- TiNb2N3 in P-3m1: PBE E_f -1.24 eV per atom